| Crystal | Space group | Case | Theory | Remark | Result |
|---|---|---|---|---|---|
| Cd7Se5Te2 | R3m | neutral Cd(Te) (site 2 of 2), 42-atom cell, from the pure elements | DFT-PBEsol | - | defect formation energy 2.50 eV |
| CeZn2Al2 | I4/mmm | (100) face, 6.2 Å film | DFT-r2SCAN | doubtful: the cell isn't fully relaxed | surface energy 1.37 J/m2 |
| Pt5Ag7 | Pm | neutral Pt(Ag) (site 3 of 7), 36-atom cell, Pt-rich | DFT-HSE06 | doubtful: it includes the strain energy of another functional's geometry | defect formation energy 0.09 eV |
| Hf2Nb2C3 | C2/m | (001) face, 5.3 Å film | r2SCAN+SOC | - | density of states within about 0.2 eV of the Fermi level 0.634 states/eV per atom |
| Zn4S3Te | R3m | neutral V(Zn) (site 4 of 4), 32-atom cell, from the pure elements | DFT-PBEsol | doubtful | defect formation energy 2.80 eV |
| Ga4Al2PSb2As3 | P1 | - | DFT-HSE06 | - | computed band gap 1.26 eV |
| Hf2GaC | R3m | - | DFT-HSE06 | - | density of states within about 0.4 eV of the Fermi level 0.232 states/eV per atom |
| GdB2 | P6/mmm | (11-20) face, 6.5 Å film | DFT-HSE06 | - | work function 2.53 eV |
| ZnMoF6 | R-3 | - | DFT-HSE06 | doubtful: it includes the strain energy of another functional's geometry | energy of formation -2.57 eV/atom |
| TiTa2W8 | C2/m | (001) face, 13.7 Å film | MACE-MPA-0 (machine-learned potential) | - | surface energy 3.55 J/m2 |
| Nb5Sn | Cmmm | - | DFT-PBEsol | - | energy of formation -0.12 eV/atom |
| 1T-ZrTe2 | - | - | DFT-r2SCAN | - | density of states within about 0.4 eV of the Fermi level 0.248 states/eV per atom |